[HSE06] SnHfSSe₃ in P3m1, neutral O interstitial, 24-atom cell: theoretical maximum bandgap in the neighbourhood of the Fermi energy = 0.674 eV, theoretical occupied-unoccupied gap = 0.674 eV
[r2SCAN+rVV10] cubic triniobium tin, substitutional Cd impurity at the Sn site, 1 in 8: substitution energy = 1.82 eV
[PBEsol] CuNi₂Co₂(101̄1) surface in R3̄m, 4.2 Å film: total magnetic moment per atom = 0.99 μ_B/atom
[PBEsol] TaNbCN in R3m, neutral N vacancy, 28-atom cell: average outward relaxation of the first-neighbor shell around the defect = -0.004 Å, displacement d_max of the most displaced host atom = 0.059 Å
[PBEsol] Sn₃HfO₈ in C2/m: D_calc = 7.486 g/cm^3, average nearest-neighbour interatomic distance = 2.062 Å, lattice constant a = 9.563 Å, unit cell dimension b = 6.427 Å, cell length c = 4.783 Å, conventional unit-cell parameter β = 90.17 °
[PW91] Ni₂PtTiSi₄ in Pm, substitutional Co impurity at the Ni site (site 1 of 2), 1 in 8 (remark: doubtful: it includes the strain energy of another functional's geometry): substitution energy = 0.09 eV
[PBE] BiPt₂Lu₂Sb(112̄0) surface in R3m, 9.2 Å film: ionisation energy = 3.48 eV
[PBEsol] BiInAuNi₂ in P3m1: density of states N(E) averaged over approximately E_F ± 0.2 eV = 0.381 states/eV per atom, shear modulus (VRH average) = 37.04 GPa, E_VRH = 100.3 GPa, C11 = 167.4 GPa, C12 = 104.8 GPa, C13 = 84.31 GPa